Relaxed structures from a DFT study of Si2H6 adsorbed on Mo(110) precovered with 2.3 acac per nm²

They can include metastable forms and reference structures, such as a clean host or a free molecule. Learned potentials proposed many of the starting structures, and made any amorphous part.

A slab (C20H34Mo100O8Si2), relaxed in rev-vdW-DF2 with the first 50 atoms held:
164
Lattice="13.6343 0 0 -4.5448 12.8545 0 0 0 25" pbc="T T F"
Mo 0 0 6
Mo 2.727 0 6
Mo 5.454 0 6
Mo 8.181 0 6
Mo 10.907 0 6
Mo -0.909 2.571 6
Mo 1.818 2.571 6
Mo 4.545 2.571 6
Mo 7.272 2.571 6
Mo 9.998 2.571 6
Mo -1.818 5.142 6
Mo 0.909 5.142 6
Mo 3.636 5.142 6
Mo 6.363 5.142 6
Mo 9.089 5.142 6
Mo -2.727 7.713 6
Mo 0 7.713 6
Mo 2.727 7.713 6
Mo 5.454 7.713 6
Mo 8.181 7.713 6
Mo -3.636 10.284 6
Mo -0.909 10.284 6
Mo 1.818 10.284 6
Mo 4.545 10.284 6
Mo 7.272 10.284 6
Mo 0.909 1.286 8.226
Mo 3.636 1.286 8.226
Mo 6.363 1.286 8.226
Mo 9.089 1.286 8.226
Mo 11.816 1.286 8.226
Mo 0 3.856 8.226
Mo 2.727 3.856 8.226
Mo 5.454 3.856 8.226
Mo 8.181 3.856 8.226
Mo 10.907 3.856 8.226
Mo -0.909 6.427 8.226
Mo 1.818 6.427 8.226
Mo 4.545 6.427 8.226
Mo 7.272 6.427 8.226
Mo 9.999 6.427 8.226
Mo -1.818 8.998 8.226
Mo 0.909 8.998 8.226
Mo 3.636 8.998 8.226
Mo 6.363 8.998 8.226
Mo 9.089 8.998 8.226
Mo -2.727 11.569 8.226
Mo 0 11.569 8.226
Mo 2.727 11.569 8.226
Mo 5.454 11.569 8.226
Mo 8.181 11.569 8.226
Mo 13.622 0.02 10.418
Mo -0.904 2.579 10.44
Mo 1.79 2.59 10.446
Mo 4.54 2.553 10.443
Mo 6.373 5.118 10.418
Mo 9.072 5.143 10.45
Mo 3.647 5.158 10.441
Mo -0.003 7.74 10.391
Mo 2.696 7.721 10.448
Mo 5.437 7.698 10.433
Mo 8.189 7.74 10.444
Mo 4.526 10.248 10.431
Mo -0.914 10.273 10.397
Mo 2.73 0.004 10.465
Mo 8.193 0.01 10.47
Mo 10.908 0.005 10.474
Mo 7.259 2.556 10.468
Mo 9.982 2.572 10.477
Mo 11.812 5.141 10.483
Mo 0.911 5.156 10.466
Mo 10.9 7.706 10.486
Mo -3.631 10.304 10.46
Mo 1.815 10.303 10.498
Mo 7.275 10.283 10.472
Mo 0.928 12.846 10.499
Mo 4.493 6.471 12.541
Mo 0.921 1.229 12.646
Mo 3.645 1.304 12.603
Mo 11.851 1.357 12.621
Mo 5.438 3.83 12.649
Mo 2.791 3.858 12.643
Mo 10.97 3.966 12.621
Mo 1.769 6.408 12.627
Mo 7.236 6.431 12.566
Mo -0.852 6.538 12.633
Mo -1.873 8.994 12.649
Mo 0.928 9.021 12.644
Mo 3.67 9.01 12.629
Mo 6.32 9.073 12.635
Mo -2.714 11.601 12.609
Mo 5.447 11.608 12.629
Mo 6.29 1.229 12.677
Mo 9.175 1.373 12.674
Mo 8.162 3.834 12.677
Mo -0.051 3.882 12.74
Mo 9.905 6.424 12.681
Mo 9.076 8.916 12.668
Mo -0.143 11.535 12.699
Mo 2.792 11.57 12.653
Mo 8.233 11.615 12.659
O 1.436 4.662 14.136
O 7.801 9.949 14.054
O -0.155 2.286 14.215
H 9.12 3.233 14.184
O 10.887 5.413 14.245
O 1.871 12.582 14.242
O 3.114 10.144 14.304
O 10.472 1.278 14.352
H 7.203 6.656 14.392
O 9.571 7.752 14.356
C 2.239 2.397 14.549
H 5.433 3.697 14.473
C 6.511 10.396 14.534
C 6.632 11.869 14.464
Si 6.377 5.175 14.6
C -1.65 7.574 14.621
C -2.869 8.421 14.649
C 1.879 9.537 14.624
C 5.54 12.82 14.65
C 2.425 3.845 14.747
C -1.598 6.093 14.68
C 0.713 10.45 14.656
C 0.71 11.93 14.709
H 7.665 12.25 14.717
C 0.98 1.652 14.755
H 3.078 1.851 15.019
H -0.837 8.004 15.217
H -0.104 10.052 15.269
Si 8.187 3.883 15.385
H 2.838 7.856 15.572
H 6.198 8.561 15.625
H 8.329 0.61 15.717
H -0.841 4.357 15.713
H 9.779 10.056 15.665
H 4.643 0.828 15.797
H 3.288 5.473 15.848
H 5.617 5.713 15.787
C 2.036 8.58 15.787
C -3.023 9.357 15.831
C 6.068 9.645 15.768
C 4.595 12.732 15.82
C -0.952 5.44 15.874
H 4.136 11.739 15.884
C 0.147 12.592 15.94
H 13.462 0.276 15.951
C 0.741 0.884 16.018
C 3.013 4.418 15.993
H 1.111 8.018 15.977
H 5.005 9.833 15.966
H -2.106 9.942 15.993
H 7.714 2.679 16.137
H 0.044 5.863 16.064
H 1.587 0.212 16.221
H 9.233 4.582 16.191
H -0.858 12.214 16.168
H 3.917 3.862 16.281
H 6.664 9.958 16.645
H 10.402 8.775 16.748
H 2.299 9.132 16.71
H 9.689 0.088 16.756
H 2.289 4.352 16.827
H -1.581 5.593 16.771
H 0.801 12.398 16.811
H 0.63 1.571 16.878

A slab (C20H34Mo100O8Si2), relaxed in rev-vdW-DF2 with the first 50 atoms held:
164
Lattice="13.6343 0 0 -4.5448 12.8545 0 0 0 25" pbc="T T F"
Mo 0 0 6
Mo 2.727 0 6
Mo 5.454 0 6
Mo 8.181 0 6
Mo 10.907 0 6
Mo -0.909 2.571 6
Mo 1.818 2.571 6
Mo 4.545 2.571 6
Mo 7.272 2.571 6
Mo 9.998 2.571 6
Mo -1.818 5.142 6
Mo 0.909 5.142 6
Mo 3.636 5.142 6
Mo 6.363 5.142 6
Mo 9.089 5.142 6
Mo -2.727 7.713 6
Mo 0 7.713 6
Mo 2.727 7.713 6
Mo 5.454 7.713 6
Mo 8.181 7.713 6
Mo -3.636 10.284 6
Mo -0.909 10.284 6
Mo 1.818 10.284 6
Mo 4.545 10.284 6
Mo 7.272 10.284 6
Mo 0.909 1.286 8.226
Mo 3.636 1.286 8.226
Mo 6.363 1.286 8.226
Mo 9.089 1.286 8.226
Mo 11.816 1.286 8.226
Mo 0 3.856 8.226
Mo 2.727 3.856 8.226
Mo 5.454 3.856 8.226
Mo 8.181 3.856 8.226
Mo 10.907 3.856 8.226
Mo -0.909 6.427 8.226
Mo 1.818 6.427 8.226
Mo 4.545 6.427 8.226
Mo 7.272 6.427 8.226
Mo 9.999 6.427 8.226
Mo -1.818 8.998 8.226
Mo 0.909 8.998 8.226
Mo 3.636 8.998 8.226
Mo 6.363 8.998 8.226
Mo 9.089 8.998 8.226
Mo -2.727 11.569 8.226
Mo 0 11.569 8.226
Mo 2.727 11.569 8.226
Mo 5.454 11.569 8.226
Mo 8.181 11.569 8.226
Mo 13.623 0.019 10.419
Mo -0.903 2.578 10.441
Mo 1.79 2.59 10.446
Mo 4.54 2.553 10.442
Mo 6.373 5.118 10.418
Mo 9.072 5.143 10.449
Mo 3.647 5.158 10.44
Mo -0.003 7.74 10.391
Mo 2.696 7.72 10.448
Mo 5.437 7.698 10.433
Mo 8.189 7.74 10.444
Mo 4.525 10.249 10.43
Mo -0.914 10.273 10.396
Mo 2.73 0.003 10.465
Mo 8.193 0.01 10.47
Mo 10.908 0.006 10.473
Mo 7.258 2.556 10.469
Mo 9.983 2.572 10.477
Mo 11.811 5.141 10.483
Mo 0.91 5.156 10.466
Mo 10.9 7.705 10.486
Mo -3.631 10.303 10.462
Mo 1.815 10.303 10.498
Mo 7.274 10.284 10.471
Mo 0.928 12.847 10.498
Mo 4.494 6.471 12.541
Mo 0.922 1.228 12.647
Mo 3.645 1.302 12.602
Mo 11.852 1.358 12.622
Mo 5.437 3.83 12.648
Mo 2.79 3.858 12.643
Mo 10.969 3.967 12.621
Mo 1.77 6.408 12.626
Mo 7.235 6.43 12.567
Mo -0.851 6.536 12.633
Mo 0.927 9.021 12.645
Mo 3.67 9.01 12.628
Mo 6.32 9.073 12.634
Mo -2.714 11.599 12.61
Mo 5.447 11.608 12.628
Mo 6.29 1.228 12.676
Mo 9.175 1.372 12.673
Mo 8.161 3.834 12.679
Mo -0.053 3.882 12.74
Mo 9.904 6.425 12.682
Mo 9.073 8.918 12.663
Mo -1.871 8.995 12.652
Mo -0.143 11.534 12.699
Mo 2.792 11.571 12.654
Mo 8.233 11.617 12.659
O 1.436 4.66 14.136
O 7.801 9.948 14.054
O -0.158 2.285 14.212
H 9.114 3.219 14.182
O 10.886 5.414 14.245
O 1.875 12.584 14.245
O 3.114 10.143 14.303
O 10.473 1.277 14.352
H 7.208 6.654 14.393
O 9.579 7.76 14.351
C 2.237 2.393 14.547
H 5.431 3.699 14.473
C 6.511 10.394 14.534
C 6.632 11.867 14.464
Si 6.378 5.174 14.6
C -1.644 7.57 14.627
C -2.859 8.423 14.649
C 1.879 9.537 14.625
C 2.425 3.841 14.745
C -1.597 6.09 14.68
C 0.714 10.452 14.657
C 0.712 11.931 14.707
H 7.667 12.248 14.714
C 5.541 12.819 14.65
C 0.977 1.649 14.755
H 3.075 1.846 15.016
H -0.83 7.996 15.223
H -0.103 10.055 15.269
Si 8.182 3.871 15.383
H 2.838 7.857 15.574
H 6.208 8.561 15.628
H 8.328 0.604 15.715
H -0.846 4.35 15.712
H 9.793 10.064 15.658
H 4.643 0.83 15.794
H 3.293 5.467 15.846
H 5.623 5.71 15.79
C 2.036 8.581 15.789
C -3.014 9.361 15.829
C 6.067 9.644 15.768
C 4.598 12.73 15.82
C -0.952 5.433 15.874
H 4.144 11.734 15.889
C 0.147 12.594 15.937
H 13.456 0.281 15.956
C 0.736 0.887 16.021
C 3.016 4.412 15.991
H 1.111 8.02 15.979
H 5.002 9.823 15.959
H -2.095 9.942 15.996
H 7.696 2.667 16.129
H 0.045 5.853 16.063
H 1.58 0.214 16.227
H 9.233 4.558 16.193
H -0.86 12.216 16.163
H 3.918 3.854 16.279
H 6.655 9.964 16.648
H 10.402 8.781 16.746
H 2.3 9.133 16.711
H 9.691 0.093 16.756
H 2.292 4.349 16.826
H -1.58 5.589 16.77
H 0.798 12.4 16.811
H 0.626 1.579 16.878

A slab (C20H34Mo100O8Si2), relaxed in rev-vdW-DF2 with the first 50 atoms held:
164
Lattice="13.6343 0 0 -4.5448 12.8545 0 0 0 25" pbc="T T F"
Mo 0 0 6
Mo 2.727 0 6
Mo 5.454 0 6
Mo 8.181 0 6
Mo 10.907 0 6
Mo -0.909 2.571 6
Mo 1.818 2.571 6
Mo 4.545 2.571 6
Mo 7.272 2.571 6
Mo 9.998 2.571 6
Mo -1.818 5.142 6
Mo 0.909 5.142 6
Mo 3.636 5.142 6
Mo 6.363 5.142 6
Mo 9.089 5.142 6
Mo -2.727 7.713 6
Mo 0 7.713 6
Mo 2.727 7.713 6
Mo 5.454 7.713 6
Mo 8.181 7.713 6
Mo -3.636 10.284 6
Mo -0.909 10.284 6
Mo 1.818 10.284 6
Mo 4.545 10.284 6
Mo 7.272 10.284 6
Mo 0.909 1.286 8.226
Mo 3.636 1.286 8.226
Mo 6.363 1.286 8.226
Mo 9.089 1.286 8.226
Mo 11.816 1.286 8.226
Mo 0 3.856 8.226
Mo 2.727 3.856 8.226
Mo 5.454 3.856 8.226
Mo 8.181 3.856 8.226
Mo 10.907 3.856 8.226
Mo -0.909 6.427 8.226
Mo 1.818 6.427 8.226
Mo 4.545 6.427 8.226
Mo 7.272 6.427 8.226
Mo 9.999 6.427 8.226
Mo -1.818 8.998 8.226
Mo 0.909 8.998 8.226
Mo 3.636 8.998 8.226
Mo 6.363 8.998 8.226
Mo 9.089 8.998 8.226
Mo -2.727 11.569 8.226
Mo 0 11.569 8.226
Mo 2.727 11.569 8.226
Mo 5.454 11.569 8.226
Mo 8.181 11.569 8.226
Mo 5.48 0.028 10.423
Mo 8.191 0.011 10.408
Mo 9.088 5.14 10.445
Mo -1.807 5.155 10.41
Mo 0.917 5.152 10.442
Mo 6.368 5.153 10.406
Mo -0.01 7.714 10.435
Mo 5.458 7.685 10.409
Mo 10.895 7.713 10.423
Mo -3.605 10.315 10.429
Mo -4.521 12.853 10.447
Mo 2.765 0.002 10.46
Mo 10.018 2.549 10.493
Mo 1.799 2.556 10.469
Mo 4.514 2.584 10.5
Mo 7.28 2.579 10.456
Mo 12.713 2.56 10.497
Mo 3.626 5.12 10.506
Mo 2.73 7.709 10.479
Mo 8.154 7.724 10.476
Mo -0.901 10.288 10.485
Mo 1.801 10.297 10.47
Mo 4.54 10.279 10.464
Mo 7.268 10.269 10.477
Mo 6.356 12.833 10.459
Mo 6.421 1.286 12.538
Mo -0.917 6.441 12.543
Mo 0.903 1.179 12.606
Mo 8.131 3.915 12.582
Mo 1.717 6.381 12.641
Mo 10.035 6.398 12.572
Mo 3.65 8.939 12.568
Mo -1.824 8.977 12.616
Mo 9.134 8.98 12.586
Mo 5.389 11.548 12.593
Mo -2.742 11.572 12.648
Mo 2.738 11.57 12.64
Mo 11.832 1.168 12.688
Mo 9.097 1.304 12.656
Mo 3.691 1.369 12.667
Mo -0.063 3.842 12.666
Mo 2.616 3.825 12.698
Mo 5.573 3.897 12.685
Mo 10.865 3.965 12.685
Mo 4.531 6.383 12.661
Mo 7.315 6.455 12.654
Mo 0.864 8.95 12.667
Mo 6.201 8.926 12.715
Mo 8.176 11.487 12.657
Mo 0.049 11.675 12.704
O 2.387 9.903 14.047
O -0.363 1.536 14.244
O 10.516 1.755 14.232
O 6.085 10.441 14.241
O 3.566 2.809 14.3
O 2.407 5.302 14.291
O 7.173 7.871 14.295
O -2.211 10.335 14.312
C 0.157 10.361 14.48
C 8.389 8.512 14.63
C 1.513 10.937 14.559
C -1.087 11.113 14.64
C -0.279 2.88 14.689
C 10.71 3.079 14.695
C 4.752 3.464 14.697
C 3.647 5.866 14.665
H 0.087 9.247 14.708
C 8.411 9.959 14.742
C 7.337 10.939 14.684
C 12.076 3.581 14.769
C 4.754 4.92 14.768
H 9.377 6.679 15.214
H -1.497 4.512 15.342
H 5.61 5.311 15.328
H 9.304 10.32 15.263
H 5.745 1.675 15.387
H 8.688 3.31 15.404
H 2.731 7.633 15.496
H 1.638 2.58 15.64
C 9.245 7.713 15.585
H 3.12 11.899 15.643
H -2.311 12.57 15.637
H 6.461 12.683 15.609
C 5.516 2.693 15.746
H 10.235 8.175 15.701
C 9.72 3.471 15.761
C 3.508 6.9 15.758
C 2.087 11.557 15.812
C 7.214 11.913 15.831
C -1.367 12.03 15.807
C 0.667 3.047 15.854
H 4.454 7.444 15.893
H -0.576 12.78 15.935
H 6.463 3.191 15.991
H 0.848 4.114 16.049
H 9.83 4.529 16.032
H 8.173 12.424 16.003
H 1.491 12.421 16.127
H 8.766 7.649 16.581
H 2.092 10.816 16.633
H 4.911 2.612 16.671
H 9.872 2.856 16.669
H 3.233 6.419 16.716
H -1.457 11.446 16.742
H 0.235 2.587 16.762
H 6.03 8.863 16.825
H 6.924 11.382 16.756
H 7.317 5.505 17.157
Si 6.386 8.395 18.196
H 5.168 5.429 18.266
Si 6.526 6.051 18.302
H 7.699 8.998 18.58
H 5.35 8.875 19.161
H 7.199 5.638 19.571

A slab (C20H34Mo100O8Si2), relaxed in rev-vdW-DF2 with the first 50 atoms held:
164
Lattice="13.6343 0 0 -4.5448 12.8545 0 0 0 30" pbc="T T F"
Mo 0 0 6
Mo 2.727 0 6
Mo 5.454 0 6
Mo 8.181 0 6
Mo 10.907 0 6
Mo -0.909 2.571 6
Mo 1.818 2.571 6
Mo 4.545 2.571 6
Mo 7.272 2.571 6
Mo 9.998 2.571 6
Mo -1.818 5.142 6
Mo 0.909 5.142 6
Mo 3.636 5.142 6
Mo 6.363 5.142 6
Mo 9.089 5.142 6
Mo -2.727 7.713 6
Mo 0 7.713 6
Mo 2.727 7.713 6
Mo 5.454 7.713 6
Mo 8.181 7.713 6
Mo -3.636 10.284 6
Mo -0.909 10.284 6
Mo 1.818 10.284 6
Mo 4.545 10.284 6
Mo 7.272 10.284 6
Mo 0.909 1.286 8.226
Mo 3.636 1.286 8.226
Mo 6.363 1.286 8.226
Mo 9.089 1.286 8.226
Mo 11.816 1.286 8.226
Mo 0 3.856 8.226
Mo 2.727 3.856 8.226
Mo 5.454 3.856 8.226
Mo 8.181 3.856 8.226
Mo 10.907 3.856 8.226
Mo -0.909 6.427 8.226
Mo 1.818 6.427 8.226
Mo 4.545 6.427 8.226
Mo 7.272 6.427 8.226
Mo 9.999 6.427 8.226
Mo -1.818 8.998 8.226
Mo 0.909 8.998 8.226
Mo 3.636 8.998 8.226
Mo 6.363 8.998 8.226
Mo 9.089 8.998 8.226
Mo -2.727 11.569 8.226
Mo 0 11.569 8.226
Mo 2.727 11.569 8.226
Mo 5.454 11.569 8.226
Mo 8.181 11.569 8.226
Mo 5.481 0.028 10.423
Mo 8.194 0.012 10.408
Mo 9.09 5.14 10.446
Mo -1.813 5.15 10.419
Mo 0.919 5.153 10.443
Mo 6.37 5.156 10.404
Mo -0.015 7.712 10.44
Mo 5.455 7.686 10.408
Mo 10.893 7.711 10.423
Mo -3.604 10.313 10.429
Mo -4.516 12.851 10.445
Mo 2.765 0.003 10.46
Mo 10.015 2.548 10.487
Mo 1.803 2.555 10.467
Mo 4.515 2.585 10.498
Mo 7.28 2.578 10.454
Mo 12.713 2.557 10.497
Mo 3.627 5.12 10.505
Mo 2.728 7.709 10.479
Mo 8.155 7.726 10.481
Mo -0.902 10.288 10.485
Mo 1.8 10.298 10.469
Mo 4.539 10.285 10.462
Mo 7.269 10.27 10.48
Mo 6.359 12.836 10.461
Mo 6.421 1.287 12.537
Mo -0.922 6.44 12.549
Mo 0.901 1.176 12.616
Mo -0.045 3.842 12.649
Mo 8.119 3.919 12.569
Mo 1.725 6.39 12.641
Mo 10.031 6.39 12.579
Mo 3.646 8.943 12.563
Mo -1.839 8.972 12.624
Mo 9.136 8.977 12.601
Mo 5.388 11.549 12.603
Mo -2.739 11.569 12.647
Mo 2.738 11.573 12.643
Mo 11.865 1.193 12.673
Mo 9.095 1.299 12.659
Mo 3.691 1.37 12.666
Mo 2.622 3.831 12.703
Mo 5.572 3.894 12.682
Mo 10.868 3.959 12.709
Mo 4.538 6.381 12.662
Mo 7.308 6.46 12.66
Mo 0.862 8.947 12.67
Mo 6.195 8.933 12.707
Mo 8.174 11.485 12.651
Mo 0.048 11.673 12.703
O 2.391 9.907 14.048
O 10.537 1.909 14.147
O -0.351 1.515 14.276
O 3.582 2.811 14.299
O 2.443 5.324 14.29
O 7.148 7.886 14.291
O -2.216 10.332 14.314
O 6.027 10.428 14.259
C 0.154 10.358 14.477
C 8.36 8.529 14.634
C 1.509 10.936 14.557
C -1.09 11.11 14.638
C -0.222 2.863 14.685
C 10.782 3.169 14.737
C 4.771 3.459 14.698
C 3.687 5.872 14.68
H 0.085 9.244 14.709
C 8.381 9.989 14.695
C 7.281 10.953 14.66
C 12.165 3.621 14.762
C 4.781 4.913 14.783
H 9.263 10.359 15.228
H -1.365 4.551 15.331
H 5.64 5.296 15.342
H 5.768 1.662 15.357
H 9.287 6.716 15.353
H 8.779 3.414 15.477
H 2.813 7.661 15.516
H 1.686 2.514 15.642
H 3.11 11.899 15.648
H -2.318 12.56 15.641
H 6.385 12.667 15.617
C 5.54 2.675 15.732
C 9.15 7.765 15.671
C 0.734 3.026 15.843
C 9.819 3.526 15.83
C 3.563 6.902 15.78
H 10.141 8.217 15.818
C 2.077 11.557 15.814
C 7.162 11.914 15.818
C -1.368 12.027 15.805
H 4.525 7.411 15.94
H -0.583 12.784 15.926
H 6.49 3.168 15.976
H 0.957 4.09 16.01
H 8.111 12.445 15.98
H 9.965 4.567 16.147
H 1.479 12.421 16.126
H 8.61 7.762 16.638
H 2.078 10.815 16.634
H 4.941 2.578 16.659
H 9.965 2.867 16.708
H 3.257 6.418 16.728
H -1.448 11.445 16.743
H 6.897 11.367 16.742
H 0.285 2.607 16.763
H 9.829 6.345 18.542
H 9.39 4.13 19.425
Si 9.941 5.479 19.755
H 11.387 5.326 20.092
H 7.318 6.561 21.191
Si 8.762 6.425 21.545
H 9.302 7.777 21.872
H 8.874 5.563 22.759
